First-principles data

compound	space group	case	functional	CTE anisotropy Δα (max − min over a, b and c) between 300 K and 1600 K, from MD using a DFT-corrected force field [ppm/K]
NbP	I4₁md, no. 109	temperature: 1600	PET-MAD corrected by r2SCAN	0.7